First-principles data

## La2Fe2In [Immm]
r2SCAN with spin–orbit coupling results
mL(Fe) with spins along the c direction: 0.050 μ_B
orbital moment per Fe atom for M ∥ [1 −0.08 0]: 0.050 μ_B

## VPdAu [I4mm], 197Au Mössbauer effect
r²SCAN results
Au Mössbauer ΔEQ: 0.28 mm/s
gold electric field gradient (Vzz): 2.67 ×10²¹ V/m²
Au quadrupolar asymmetry parameter ηQ: 0.13

## ScTa6Cl18 [R-3]
r²SCAN results
cohesive energy per atom with spin-orbit coupling (SOC): 4.56 eV atom⁻¹

## W63Ti19Al18 metallic glass
r²SCAN results
remark: a learned potential made the glass; the density missed its lab check
modulus of elasticity: 147.664 GPa

## junction between InAlN (In fraction 0.25) and InGaN (In fraction 0.0625) grown on GaN(0001)
HSE06 with spin–orbit coupling results
remark: this method failed a lab check: barrier for holes
valence-band edge of the first layer above that of the second layer: -0.399 eV

## MgAl2TiO6 [R3], Co_Mg defect
r2SCAN with HSE06 band edges results
transition level ε(+3/+2) measured from the VBM: 0.48 eV

## CoZr6Cl15 [Im-3m], 600 K
r²SCAN results
frequency at 50% cumulative lattice thermal conductivity for 100 nm grains: 34 cm-1
frequency at 90% cumulative lattice thermal conductivity for 100 nm grains: 166 cm-1

## Sc2ZrFe [Imm2]
r2SCAN with spin–orbit coupling results
mL(Zr) with spins along the c direction: -0.010 μ_B
mL(Fe) with spins along the c direction: 0.042 μ_B
μ_orb of Fe (spins ∥ a): 0.033 μ_B

## Fe2Ni [Pnma]
r2SCAN with spin–orbit coupling results
MAE per unit volume: 0.38 MJ/m³
MCA energy: 0.027 meV per magnetic atom
anisotropy field: 0.44 T
magnetic hardness parameter: 0.32
theoretical (BH)_max: 599 kJ/m³

## MgS [R3m], p-type conduction
HSE06 with spin–orbit coupling results
Seebeck coefficient at 300 K and a carrier concentration of 1e+18 cm⁻³: 563 μV/K
Seebeck coefficient at 300 K and a carrier concentration of 1e+19 cm⁻³: 367 μV/K
Seebeck coefficient at 300 K and a carrier concentration of 1e+20 cm⁻³: 189 μV/K
Seebeck coefficient at 300 K and a carrier concentration of 1e+21 cm⁻³: 91 μV/K

## LaIr2Zn4 [P42/mnm]
r²SCAN results
Ir NQCC (absolute value): 532 MHz
max. NQR freq. (Ir): 297 MHz

## La3AuN [Ima2], 197Au Mössbauer spectrum
r2SCAN+rVV10 results
Au Mössbauer ΔEQ: -0.60 mm/s
gold electric field gradient (Vzz): -5.52 ×10²¹ V/m²
Au quadrupolar asymmetry parameter ηQ: 0.39

## Nd2Ti2O5S2 [I4/mmm], H_i defect
r2SCAN with HSE06 band edges results
remark: 4f levels left out
transition level ε(+1/0) measured from the VBM: 2.02 eV

## LaCuOS [P4/nmm]
r2SCAN with spin–orbit coupling results
intrinsic carrier concentration at 900 K: 1e+15 cm⁻³

## Zr5NbFe4 [P4/mmm]
r2SCAN with spin–orbit coupling results
MAE per unit volume: -0.033 MJ/m³
MCA energy: -0.0089 meV per magnetic atom

## Zr2Ir2Ga [Immm]
r²SCAN results
iridium electric field gradient (Vzz): 25.0 ×10²¹ V/m²
Ir quadrupolar asymmetry parameter ηQ: 0.76

## Sr2MgCrN4 [Pmmn]
r²SCAN results
effective mass of the hole polaron: 3.4 m_0

## c-In2O3, W_In defect, 24d site (0.28, 0, 0.25), growth conditions most favorable to the defect
r2SCAN with HSE06 band edges results
remark: further charges may be stable; Its formation energy is below zero at every Fermi level, so either the crystal takes up this defect in bulk, or a competing phase that would limit it isn't listed
energy of defect formation with the Fermi level at the gap centre: -3.71 eV

## Cr2Zn9Ga3 [P-3m1]
r2SCAN with spin–orbit coupling results
mL(Cr) with spins along the c direction: -0.026 μ_B
μ_orb of Cr (spins ∥ a): -0.017 μ_B

## Ti2NiRh [P4/mmm]
r²SCAN results
Pugh's ratio B/G: 3.60

## MnGa2AsO8 [Cmmm]
r²SCAN results
stiffness constant D in the magnon dispersion E = Dq²: 188 meV Å²
exchange stiffness constant Aex: 1.5 pJ/m

## VPd3Cu2 [P4/mmm]
r2SCAN with spin–orbit coupling results
MAE per unit volume: 0.12 MJ/m³
MCA energy: 0.062 meV per magnetic atom

## Ca2Hf7O16 [R-3], N_O defect, 6c site (0, 0, 0.43), most favorable growth conditions for this defect
r2SCAN with HSE06 band edges results
defect formation energy at the valence band maximum (q = 0): 2.74 eV
defect formation energy at the valence band maximum (q = -1): 4.21 eV

## Ba2BiInSe5 [Cmc21]
r2SCAN with spin–orbit coupling results
σ/τ (undoped, 600 K): 1.4e-05 ×10¹⁸ per Ω m s

## Ra2EuBiO6 [R-3]
r²SCAN results
net magnetic moment μ: 0.00 Bohr magnetons per atom

## Ag2O3 [Fdd2]
HSE06 with spin–orbit coupling results
Seebeck coefficient S (undoped, DOS scattering, 900 K): -884 μV/K

## Hf2Co3Ga [P63/mmc]
r²SCAN results
smallest spin wave velocity: 16 km/s

## BiSb3Te3S3 [Cm], p-type conduction
HSE06 with spin–orbit coupling results
Seebeck coefficient at 600 K and a carrier concentration of 1e+21 cm⁻³: 63 μV/K

## TaCoIrZn [F-43m], 193Ir Mössbauer effect
r²SCAN results
Ir Mössbauer ΔEQ: -0.14 mm/s
iridium electric field gradient (Vzz): -0.89 ×10²¹ V/m²
Ir quadrupolar asymmetry parameter ηQ: 0.00

## K3NaAu2As2 [Pm]
r2SCAN+rVV10 shifted to the HSE06 gap results
direct-transition absorption coefficient α(589 nm): 10 per μm

## cubic CdS(110)/cubic PbSe(100) junction
r2SCAN+rVV10 with HSE06 band edges results
remark: this method missed its lab check
conduction-band edge of the film above that of the substrate: 0.49 eV

## ThMn12-type ZrFe12
r2SCAN with spin–orbit coupling results
MAE per unit volume: -0.16 MJ/m³
MCA energy: -0.014 meV per magnetic atom